compound  symmetry  case  theory  remark  effective mass of electrons [m₀]
HgMg4ZnS4Se2  Cm, #8  -  r2SCAN+D4  -  0.24
Se2S  C2  -  PBE+D4  -  0.18
WMoSeTe3  C2/m, #12  atomically thin sheet, layer count 1  PW91  doubtful  0.50
SnGeS4  P2/m, #10  -  r2SCAN+D3(BJ)  -  0.50
Ga4Al2P3As3  Cm  -  SCAN  -  0.11
Y2In2AlN5  Imm2  -  DFT (LDA)  -  0.20
MnP2GeSe6  C2, #5  -  DFT (LDA)  -  1.94
Ga2TeSe  P3m1, #156  -  DFT-r2SCAN  -  0.12
4H-SnS2  P63mc  sheet, 2 layers  PBEsol+D3  -  0.35
Al4SbPAs2  Pm, #6  -  PW91  -  0.15
Ga2LuAlO6  R3  -  DFT-PBE  -  0.30
Sb2SeSI2  Pmn21, #31  -  DFT-PBEsol  -  0.36